Crystal  Symmetry  System  Method  Remark  Result
RuAl (ruthenium monoaluminide)  No. 221  freestanding 0.63-nm-thick (110)-oriented thin film, slab of 3 atomic layers, ordered O adlayer (7.9 atoms/nm²) on the top surface, 300 K, transport along [001]  PBEsol on rescaled r²SCAN geometries  not checked against measurements; functionals differ widely on its moments  width-normalised ballistic conductance for a chemical potential shift of -0.2 eV 11.4 G₀/nm; width-normalised ballistic conductance for a chemical potential shift of -0.1 eV 10.7 G₀/nm; width-normalised ballistic conductance for a chemical potential shift of +0.1 eV 9.00 G₀/nm; width-normalised ballistic conductance for a chemical potential shift of +0.2 eV 8.35 G₀/nm
W (wolfram)  No. 229  freestanding 0.63-nm-thick (100)-oriented thin film, 4-atomic-layer film with current flowing along [011] at 300 K  r²SCAN  not checked against measurements; magnetic here, unlike the bulk, perhaps spuriously; functionals differ widely on its moments  ballistic conductance per unit width 7.02 G₀/nm; ballistic conductance normalised to cross-sectional area 0.857 ×10¹⁵ S/m²; ballistic conductance per unit area relative to bulk 1.08; electrical conductivity normalized to the bulk value for the same constant relaxation time 0.586; ratio of majority-spin to total ballistic conductance 45 %
Ir (iridium)  No. 225  freestanding 1.78-nm-thick (111)-oriented thin film, slab of 8 atomic layers, ordered O adlayer (7.8 atoms/nm²) on the top surface, 300 K, transport along [1-21]  r²SCAN  not checked against measurements  width-normalised ballistic conductance for a chemical potential shift of -0.2 eV 34.1 G₀/nm; width-normalised ballistic conductance for a chemical potential shift of -0.1 eV 33.1 G₀/nm; width-normalised ballistic conductance for a chemical potential shift of +0.1 eV 32.9 G₀/nm; width-normalised ballistic conductance for a chemical potential shift of +0.2 eV 32.9 G₀/nm
Al3Sc  Pm-3m  free-standing 0.71 nm thick (111) film, 3 atomic layers, with 3.5 F atoms/nm² adsorbed in an ordered layer on the top face, 300 K, current along [1-21]  r²SCAN  not checked against measurements  width-normalised ballistic conductance for a chemical potential shift of -0.2 eV 3.14 G₀/nm; width-normalised ballistic conductance for a chemical potential shift of -0.1 eV 2.45 G₀/nm; width-normalised ballistic conductance for a chemical potential shift of +0.1 eV 3.42 G₀/nm; width-normalised ballistic conductance for a chemical potential shift of +0.2 eV 3.65 G₀/nm
Ta (elemental tantalum)  No. 229  freestanding 1.17-nm-thick (110)-oriented thin film, 5-atomic-layer film with current flowing along [1-1-1] at 300 K  RPBE on rescaled r²SCAN geometries  not checked against measurements  ballistic conductance per unit width 18.6 G₀/nm; ballistic conductance normalised to cross-sectional area 1.22 ×10¹⁵ S/m²; ballistic conductance per unit area relative to bulk 0.723; electrical conductivity normalized to the bulk value for the same constant relaxation time 0.569
AlIr  No. 221  freestanding 2.33-nm-thick (110)-oriented thin film, 11-atomic-layer film with current flowing along [001] at 300 K  r²SCAN  not checked against measurements  ballistic conductance per unit width 13.4 G₀/nm; ballistic conductance normalised to cross-sectional area 0.446 ×10¹⁵ S/m²; ballistic conductance per unit area relative to bulk 1.38; electrical conductivity normalized to the bulk value for the same constant relaxation time 1.16
Au (gold)  No. 225  freestanding 0.48-nm-thick (111)-oriented thin film, 2-atomic-layer film with current flowing along [10-1] at 300 K  RPBE on rescaled r²SCAN geometries  not checked against measurements  ballistic conductance per unit width 5.96 G₀/nm; ballistic conductance normalised to cross-sectional area 0.952 ×10¹⁵ S/m²; ballistic conductance per unit area relative to bulk 1.09; electrical conductivity normalized to the bulk value for the same constant relaxation time 1.05
Co (cobalt metal)  No. 194  freestanding 1.19-nm-thick (0001)-oriented thin film, 6-atomic-layer film with current flowing along [11-20] at 300 K  RPBE on rescaled PBEsol geometries  not checked against measurements; a lower magnetic state may have been missed  ballistic conductance per unit width 17.3 G₀/nm; ballistic conductance normalised to cross-sectional area 1.10 ×10¹⁵ S/m²; ballistic conductance per unit area relative to bulk 1.03; electrical conductivity normalized to the bulk value for the same constant relaxation time 1.16; ratio of majority-spin to total ballistic conductance 47 %
Pt (platinum)  No. 225  freestanding 4.98-nm-thick (111)-oriented thin film, 22-atomic-layer film with current flowing along [10-1] at 300 K  PBEsol + non-self-consistent spin-orbit coupling  not checked against measurements  width-normalised ballistic conductance for a chemical potential shift of -0.2 eV 107 G₀/nm; width-normalised ballistic conductance for a chemical potential shift of -0.1 eV 109 G₀/nm; width-normalised ballistic conductance for a chemical potential shift of +0.1 eV 86.7 G₀/nm; width-normalised ballistic conductance for a chemical potential shift of +0.2 eV 78.1 G₀/nm
TaN (tantalum(III) nitride)  No. 187  freestanding 0.72-nm-thick (0001)-oriented thin film, 5 atomic planes, Ta termination on each side, ordered N adsorption on the top surface at 6.7 atoms nm⁻², [1-100] transport at 300 K  PBEsol + non-self-consistent spin-orbit coupling on rescaled r²SCAN geometries  not checked against measurements  ballistic conductance per unit width 6.64 G₀/nm; ballistic conductance normalised to cross-sectional area 0.717 ×10¹⁵ S/m²; ballistic conductance per unit area relative to bulk 37.8; electrical conductivity normalized to the bulk value for the same constant relaxation time 34.8
NiSi  Pnma  free-standing 3.06 nm thick (001) film, 44 atomic layers, both faces Si-terminated and cut 0.59 Å above the next Ni layer, 300 K, current along [010]  r²SCAN  not checked against measurements; a slightly lower magnetic state may exist  ballistic conductance per unit width 20.2 G₀/nm; ballistic conductance normalised to cross-sectional area 0.510 ×10¹⁵ S/m²; ballistic conductance per unit area relative to bulk 0.901; electrical conductivity normalized to the bulk value for the same constant relaxation time 0.777
PtSi (platinum monosilicide)  No. 62  freestanding 1.08-nm-thick (010)-oriented thin film, 6-atomic-layer film with current flowing along [100] at 300 K  r²SCAN  not checked against measurements  width-normalised ballistic conductance for a chemical potential shift of -0.2 eV 5.23 G₀/nm; width-normalised ballistic conductance for a chemical potential shift of -0.1 eV 5.36 G₀/nm; width-normalised ballistic conductance for a chemical potential shift of +0.1 eV 5.71 G₀/nm; width-normalised ballistic conductance for a chemical potential shift of +0.2 eV 4.91 G₀/nm
CuAl₂ (copper dialuminide)  No. 140  freestanding 1.84-nm-thick (110)-oriented thin film, 17 atomic layers, Al termination on both faces, as-cut d12 = 1.35 Å to the subsurface Al layer, ordered H overlayer on the top face, coverage 4.9 atoms nm⁻², T = 300 K, I ∥ [001]  r²SCAN  not checked against measurements  width-normalised ballistic conductance for a chemical potential shift of -0.2 eV 15.5 G₀/nm; width-normalised ballistic conductance for a chemical potential shift of -0.1 eV 15.7 G₀/nm; width-normalised ballistic conductance for a chemical potential shift of +0.1 eV 16.5 G₀/nm; width-normalised ballistic conductance for a chemical potential shift of +0.2 eV 15.4 G₀/nm
RhAl  Pm-3m  free-standing 1.05 nm thick (110) film, 5 atomic layers, with 8 N atoms/nm² adsorbed in an ordered layer on the top face, 300 K, current along [1-10]  RPBE on rescaled r²SCAN geometries  not checked against measurements; functionals differ widely on its moments  ballistic conductance per unit width 5.38 G₀/nm; ballistic conductance normalised to cross-sectional area 0.391 ×10¹⁵ S/m²; ballistic conductance per unit area relative to bulk 0.932; electrical conductivity normalized to the bulk value for the same constant relaxation time 0.602; ballistic conductance normalized to the clean-film value in the same crystallographic direction 1.02
Ru (elemental ruthenium)  No. 194  freestanding 1.71-nm-thick (0001)-oriented thin film, slab of 8 atomic layers, ordered F adlayer (7.9 atoms/nm²) on the top surface, 300 K, transport along [1-100]  RPBE on rescaled r²SCAN geometries  not checked against measurements  ballistic conductance per unit width 30.3 G₀/nm; ballistic conductance normalised to cross-sectional area 1.36 ×10¹⁵ S/m²; ballistic conductance per unit area relative to bulk 0.984; electrical conductivity normalized to the bulk value for the same constant relaxation time 0.768; ballistic conductance normalized to the clean-film value in the same crystallographic direction 0.924
Al (aluminium)  No. 225  freestanding 0.71-nm-thick (110)-oriented thin film, 5-atomic-layer film with current flowing along [1-10] at 300 K  RPBE on rescaled r²SCAN geometries  not checked against measurements  width-normalised ballistic conductance for a chemical potential shift of -0.2 eV 12.4 G₀/nm; width-normalised ballistic conductance for a chemical potential shift of -0.1 eV 12.1 G₀/nm; width-normalised ballistic conductance for a chemical potential shift of +0.1 eV 12.9 G₀/nm; width-normalised ballistic conductance for a chemical potential shift of +0.2 eV 13.5 G₀/nm
NiSi2  Fm-3m  free-standing 0.62 nm thick (111) film, 6 atomic layers, both faces Si-terminated and cut 0.78 Å above the next Ni layer, with 8 N atoms/nm² adsorbed in an ordered layer on the top face, 300 K, current along [1-21]  PBEsol on rescaled r²SCAN geometries  not checked against measurements  ballistic conductance per unit width 4.44 G₀/nm; ballistic conductance normalised to cross-sectional area 0.553 ×10¹⁵ S/m²; ballistic conductance per unit area relative to bulk 0.909; electrical conductivity normalized to the bulk value for the same constant relaxation time 0.707
MoP (molybdenum monophosphide)  No. 187  freestanding 1.75-nm-thick (0001)-oriented thin film, 11 atomic planes, Mo termination on each side, ordered H adsorption on the top surface at 5.5 atoms nm⁻², [1-100] transport at 300 K  r²SCAN  not checked against measurements  width-normalised ballistic conductance for a chemical potential shift of -0.2 eV 12.4 G₀/nm; width-normalised ballistic conductance for a chemical potential shift of -0.1 eV 11.9 G₀/nm; width-normalised ballistic conductance for a chemical potential shift of +0.1 eV 12.6 G₀/nm; width-normalised ballistic conductance for a chemical potential shift of +0.2 eV 13.5 G₀/nm
AlPt  No. 198  freestanding 1.03-nm-thick (110)-oriented thin film, atomic layers: 18, termination: Al on Al/Pt (both surfaces), as-cut outer layer spacing: 0.65 Å, temperature: 300 K, current direction: [001]  PBEsol on rescaled r²SCAN geometries  not checked against measurements  ballistic conductance per unit width 5.09 G₀/nm; ballistic conductance normalised to cross-sectional area 0.382 ×10¹⁵ S/m²; ballistic conductance per unit area relative to bulk 1.83; electrical conductivity normalized to the bulk value for the same constant relaxation time 1.43
TiSi₂ (titanium disilicide)  No. 70  freestanding 0.62-nm-thick (010)-oriented thin film, 9-atomic-layer slab, a shortest and c longest, Si termination on both sides, each cut 0.72 Å above the next Ti plane, ordered Cl overlayer adsorbed on the top side at a coverage of 4.9 atoms nm⁻², T = 300 K, I ∥ [100]  r²SCAN  not checked against measurements  width-normalised ballistic conductance for a chemical potential shift of -0.2 eV 2.68 G₀/nm; width-normalised ballistic conductance for a chemical potential shift of -0.1 eV 2.67 G₀/nm; width-normalised ballistic conductance for a chemical potential shift of +0.1 eV 2.63 G₀/nm; width-normalised ballistic conductance for a chemical potential shift of +0.2 eV 3.31 G₀/nm
MoSi₂ (moly disilicide)  No. 139  freestanding 0.59-nm-thick (101)-oriented thin film, 6 atomic layers thick, terminated on each side by Si 0.99 Å above the next Mo plane before relaxation, ordered top-side F adsorption at 7.4×10¹⁴ atoms/cm², [010] transport at 300 K  PBEsol on rescaled r²SCAN geometries  not checked against measurements  width-normalised ballistic conductance for a chemical potential shift of -0.2 eV 3.17 G₀/nm; width-normalised ballistic conductance for a chemical potential shift of -0.1 eV 3.17 G₀/nm; width-normalised ballistic conductance for a chemical potential shift of +0.1 eV 3.29 G₀/nm; width-normalised ballistic conductance for a chemical potential shift of +0.2 eV 3.43 G₀/nm
NbAs  I41md  free-standing 1.18 nm thick (001) film, 8 atomic layers, unlike faces with the top one Nb-terminated, 300 K, current along the less conductive in-plane <100> axis  r²SCAN  not checked against measurements; magnetic here, unlike the bulk, perhaps spuriously  ballistic conductance per unit width 3.81 G₀/nm; ballistic conductance normalised to cross-sectional area 0.250 ×10¹⁵ S/m²; ballistic conductance per unit area relative to bulk 4.96; electrical conductivity normalized to the bulk value for the same constant relaxation time 3.86; ratio of majority-spin to total ballistic conductance 53 %
CoSi2  Fm-3m  free-standing 3.99 nm thick (111) film, 39 atomic layers, both faces Si-terminated and cut 0.77 Å above the next Co layer, 300 K, current along [1-21]  RPBE on rescaled r²SCAN geometries  not checked against measurements  ballistic conductance per unit width 38.0 G₀/nm; ballistic conductance normalised to cross-sectional area 0.729 ×10¹⁵ S/m²; ballistic conductance per unit area relative to bulk 0.914; electrical conductivity normalized to the bulk value for the same constant relaxation time 0.762
RhSi (rhodium monosilicide)  No. 198  freestanding 0.81-nm-thick (111)-oriented thin film, [1-21] transport at 300 K, 12 atomic planes, top and bottom surfaces differ, upper one terminated by Rh and cut 0.81 Å above the nearest underlying Si plane  PBEsol on rescaled r²SCAN geometries  not checked against measurements; very sensitive to the Fermi level  width-normalised ballistic conductance for a chemical potential shift of -0.2 eV 2.76 G₀/nm; width-normalised ballistic conductance for a chemical potential shift of -0.1 eV 3.81 G₀/nm; width-normalised ballistic conductance for a chemical potential shift of +0.1 eV 1.13 G₀/nm; width-normalised ballistic conductance for a chemical potential shift of +0.2 eV 0.110 G₀/nm
TiN (titanium(III) nitride)  No. 225  freestanding 0.75-nm-thick (110)-oriented thin film, 5-atomic-layer film with current flowing along [001] at 300 K  r²SCAN  not checked against measurements  ballistic conductance per unit width 7.74 G₀/nm; ballistic conductance normalised to cross-sectional area 0.801 ×10¹⁵ S/m²; ballistic conductance per unit area relative to bulk 0.712; electrical conductivity normalized to the bulk value for the same constant relaxation time 0.462
WSi₂ (tungsten silicide)  No. 139  freestanding 0.68-nm-thick (110)-oriented thin film, slab of 3 atomic layers, ordered H adlayer (5.6 atoms/nm²) on the top surface, 300 K, transport along [1-1-1]  RPBE on rescaled r²SCAN geometries  not checked against measurements  ballistic conductance per unit width 5.80 G₀/nm; ballistic conductance normalised to cross-sectional area 0.653 ×10¹⁵ S/m²; ballistic conductance per unit area relative to bulk 4.10; electrical conductivity normalized to the bulk value for the same constant relaxation time 1.81; ballistic conductance normalized to the clean-film value in the same crystallographic direction 0.793
TaAs  I41md  free-standing 0.45 nm thick (112) film, 4 atomic layers, unlike faces with the top one Ta-terminated, 300 K, current along [11-1]  RPBE on rescaled r²SCAN geometries  not checked against measurements  width-normalised ballistic conductance for a chemical potential shift of -0.2 eV 3.06 G₀/nm; width-normalised ballistic conductance for a chemical potential shift of -0.1 eV 1.13 G₀/nm; width-normalised ballistic conductance for a chemical potential shift of +0.1 eV 1.13 G₀/nm; width-normalised ballistic conductance for a chemical potential shift of +0.2 eV 2.27 G₀/nm
VSi₂ (vanadium disilicide)  No. 180  freestanding 0.42-nm-thick (0001)-oriented thin film, 2-atomic-layer film with current flowing along [10-10] at 300 K  RPBE on rescaled r²SCAN geometries  not checked against measurements  width-normalised ballistic conductance for a chemical potential shift of -0.2 eV 2.62 G₀/nm; width-normalised ballistic conductance for a chemical potential shift of -0.1 eV 1.87 G₀/nm; width-normalised ballistic conductance for a chemical potential shift of +0.1 eV 2.16 G₀/nm; width-normalised ballistic conductance for a chemical potential shift of +0.2 eV 2.70 G₀/nm
Os (osmium)  No. 194  freestanding 1.1-nm-thick (11-20)-oriented thin film, 8-atomic-layer film with current flowing along [1-100] at 300 K  PBEsol + non-self-consistent spin-orbit coupling on rescaled r²SCAN geometries  not checked against measurements; the relaxation wasn't fully converged; functionals differ widely on its moments  width-normalised ballistic conductance for a chemical potential shift of -0.2 eV 7.59 G₀/nm; width-normalised ballistic conductance for a chemical potential shift of -0.1 eV 7.01 G₀/nm; width-normalised ballistic conductance for a chemical potential shift of +0.1 eV 7.58 G₀/nm; width-normalised ballistic conductance for a chemical potential shift of +0.2 eV 7.03 G₀/nm
Nb (columbium)  No. 229  freestanding 0.23-nm-thick (110)-oriented thin film, 1 monolayer, 300 K, transport along [1-1-1]  PBEsol + non-self-consistent spin-orbit coupling on rescaled r²SCAN geometries  not checked against measurements  width-normalised ballistic conductance for a chemical potential shift of -0.2 eV 5.85 G₀/nm; width-normalised ballistic conductance for a chemical potential shift of -0.1 eV 6.42 G₀/nm; width-normalised ballistic conductance for a chemical potential shift of +0.1 eV 7.73 G₀/nm; width-normalised ballistic conductance for a chemical potential shift of +0.2 eV 7.85 G₀/nm
NiAl (nickel monoaluminide)  No. 221  freestanding 0.61-nm-thick (110)-oriented thin film, slab of 3 atomic layers, ordered H adlayer (8.6 atoms/nm²) on the top surface, 300 K, transport along [1-10]  PBEsol on rescaled r²SCAN geometries  not checked against measurements  width-normalised ballistic conductance for a chemical potential shift of -0.2 eV 5.41 G₀/nm; width-normalised ballistic conductance for a chemical potential shift of -0.1 eV 5.87 G₀/nm; width-normalised ballistic conductance for a chemical potential shift of +0.1 eV 6.54 G₀/nm; width-normalised ballistic conductance for a chemical potential shift of +0.2 eV 6.20 G₀/nm
Ag (metallic silver)  No. 225  freestanding 0.24-nm-thick (111)-oriented thin film, 1 monolayer, 300 K, transport along [1-21]  r²SCAN  not checked against measurements  width-normalised ballistic conductance for a chemical potential shift of -0.2 eV 2.82 G₀/nm; width-normalised ballistic conductance for a chemical potential shift of -0.1 eV 2.86 G₀/nm; width-normalised ballistic conductance for a chemical potential shift of +0.1 eV 2.93 G₀/nm; width-normalised ballistic conductance for a chemical potential shift of +0.2 eV 2.96 G₀/nm